Crystal, Space group, Case, Method, Remark, Result
CuPtSc, I4mm, "(1 0 0) face, 8.4 Å film", r²SCAN, -, average nearest-neighbour interatomic distance 2.655 angstrom; z_max − z_min of the slab's atomic positions 6.592 angstrom; minimum atomic pair distance r_min 2.627 angstrom
Ga2BaSi2, Cmcm, "(1 0 0) face, 6.4 Å film", HSE, -, DOS within ~0.2 eV of EF 0.355 states/eV per atom
AlB2P3, P3m1, "Si(B) defect (site 4 of 4), 25% Si", GGA-PBEsol, -, DOS within ~0.4 eV of EF 0.218 states/eV per atom
L12-ordered Cu3Ag, -, "neutral Ag(Cu) defect, 32-atom cell", GGA-PBEsol, -, DOS within ~0.4 eV of EF 0.304 states/eV per atom
BSe, R3m, "nanosheet, 2 layers", PBEsol+D3(BJ), -, conduction band minimum below the vacuum level 2.67 eV
RuB, Immm, "(1 0 0) face, 4.3 Å film", r²SCAN+SOC, -, work function 4.60 eV
AlAu6La2, P-3m1, "(11-20) face, 12.5 Å film", HSE, -, work function 4.20 eV
Ag14PdPt, Amm2, "neutral Pt(Ag) defect (site 5 of 7), 32-atom cell", r²SCAN, -, DOS within ~0.4 eV of EF 0.325 states/eV per atom
Ni6Fe, I4/mmm, -, GGA-PBEsol, without LO-TO splitting, highest-frequency Γ mode without LO–TO splitting 300 cm^-1
ScPd2Ni, P4/mmm, "Cu substituting for Ni, 12.5% Cu", HSE12s, doubtful, net spin magnetic moment per cell 2.958 Bohr magnetons
Hf4S5SeTe2, Pm, "sheet, 2 layers", HSE06+D3, -, energy of cleavage 0.24 J m-2
Zr2TaNbN4, P3m1, "neutral B interstitial, 32-atom cell, from the pure elements", GGA-PBEsol, -, formation enthalpy 4.21 eV
RhYBC, P4/nmm, "O(C) defect, 1 in 8", GGA-PBEsol, -, DOS within ~0.4 eV of EF 0.351 states/eV per atom
GaAl3Ag4Mg4Ba4, R3m, -, GGA-PBEsol, -, E_f -0.18 eV/atom
Sn4AgAuNi2, C2/m, "(0 1 0) face, 10.2 Å film", HSE, doubtful: it includes the strain energy of another functional's geometry, γ_surf 1.00 J m-2
SnAg2Pd3, P2/m, "Zn(Pd) defect (next to 6 Ag, 4 Pd and 2 Sn), 1 in 12", HSE, -, DOS within ~0.4 eV of EF 0.286 states/eV per atom
Fe8Sc3Mg, R3m, "neutral V(Sc) defect (next to 12 Fe and 4 Sc), 36-atom cell, from the pure elements", r²SCAN+rVV10, doubtful: it includes the strain energy of another functional's geometry, formation enthalpy 3.97 eV
Ba2SiGeTe6, P1, -, MS0, -, mean atomic volume 39.2 Å^3/atom
Sn4Ir4Ca3, I-43m, -, GGA-PBEsol, -, DOS within ~0.4 eV of EF 0.470 states/eV per atom; Voigt–Reuss–Hill shear modulus 27.79 GPa; Young's modulus (Voigt–Reuss–Hill average) 76.96 GPa; C11 131.9 GPa; C12 101.1 GPa; C44 41.22 GPa
V2Ir3Zn, P4/mmm, -, GGA-PBEsol, -, DOS within ~0.4 eV of EF 0.842 states/eV per atom
VScF6, Fm-3m, "neutral Va(V) defect, 32-atom cell", WC, -, DOS within ~0.4 eV of EF 0.482 states/eV per atom; spin polarization ratio near the Fermi energy 62.52 %; net spin magnetic moment per cell 3.053 Bohr magnetons; largest local magnetic moment (spin contribution) 0.968 Bohr magnetons
MnRuNiAl, F-43m, "(110) surface, 6.2 Å film", MACE-MPA-0 (machine-learned potential), -, γ_surf 1.94 J m-2
Mg4K2Cs2Sb3As, I4mm, -, LDA, -, reciprocal of the direction-averaged inverse hole effective mass 0.506 mₑ
La4HfTi2O12, R-3, -, r²SCAN, -, E_f -3.76 eV/atom